{"compound": "amorphous Si₃N₄ with surface densities of 4.3 NH₂ and 4.3 NH per nm²", "system": "reaction CoCp(CO)2 → Co(C5H5)(CO)* + CO (CoCp(CO)2 = dicarbonyl(cyclopentadienyl)cobalt), 1.16 nm² surface unit cell", "method": "r2SCAN+rVV10", "remark": "its edge-sharing tetrahedra may be unusually reactive; one patch of a glass that a learned potential made; the slab has a lower form", "Co-N distance of the bond formed in the reaction, in the product geometry [Å]": 1.98}